Crystal	Space group	Case	Theory	Remark	Equilibrium activation energy of diffusion by Ru vacancies, from its most stable site (Ru-rich) [eV]	Equilibrium activation energy of diffusion by Ti vacancies, from its most stable site (Ru-rich) [eV]	Equilibrium activation energy of diffusion by Ru vacancies, from its most stable site (Ti-rich) [eV]	Equilibrium activation energy of diffusion by Ti vacancies, from its most stable site (Ti-rich) [eV]
RuTi	Pm-3m	dissolved Cr, rich limits set by the pure elements or spontaneous vacancies, ignoring other compounds	RPBE on r²SCAN geometries	the same calculation in r2SCAN missed its lab check; this route is in doubt	7.21	4.31	5.00	8.02